r²SCAN gives Ni5Sb2(100) surface [C2/m, #12] (terminated by 2 Ni over NiSb, NiSb, 2 Ni and 2 Ni and, on the other side, terminated by NiSb over NiSb, 2 Ni and 2 Ni) an average surface formation energy of 1.36 J/m² and a directionally averaged mean tensile surface stress f of 1.9 N/m. r²SCAN+rVV10 predicts that the (010) surface of Ba7TeSe5 [Cmcm] (ending in 2 Ba over 2 Se and, on the other side, ending in 2 Ba over 2 Ba and Te) has an average surface formation energy of 0.80 J/m² and a directionally averaged mean tensile surface stress f of -0.4 N/m. r²SCAN gives the (001) surface of Mo9O26 [P2/c] (ending in MoO over O and O and, on the other side, ending in O over O and MoO2) an average surface formation energy of 0.87 J/m² and a directionally averaged mean tensile surface stress f of 0.5 N/m. r²SCAN+rVV10 predicts that Ca3MgTe4(010) surface [Cmmm, #65] (terminated by Ca2Te2 over CaMgTe2 and, on the other side, terminated by CaMgTe2 over Ca2Te2) has an average surface formation energy of 0.43 J/m² and a directionally averaged mean tensile surface stress f of 0.9 N/m. r²SCAN+rVV10 predicts that Sr10Bi4O3(001) surface [I4/mmm, #139] (terminated by SrBi over Sr2O and, on the other side, terminated by O over 2 Sr) has an average surface formation energy of 0.39 J/m² and a directionally averaged mean tensile surface stress f of 0.9 N/m. r²SCAN predicts that HfCo3B2(0001) surface [P6/mmm, #191] (terminated by HfB2 over 3 Co and, on the other side, terminated by 3 Co over HfB2) has an average surface formation energy of 3.74 J/m² and a directionally averaged mean tensile surface stress f of 2.6 N/m. r²SCAN+rVV10 gives ordered Mg0.25Hg0.75S(110) surface [P-43m, #215] (terminated by Hg2S2 over MgHgS2 and, on the other side, terminated by MgHgS2 over Hg2S2) an average surface formation energy of 0.46 J/m² and a directionally averaged mean tensile surface stress f of 0.2 N/m. r²SCAN predicts that Y3SnC(111) surface [Pm-3m, #221] (terminated by C over Y3Sn and, on the other side, terminated by Y3Sn over C) has an average surface formation energy of 1.61 J/m² and a directionally averaged mean tensile surface stress f of 0.5 N/m.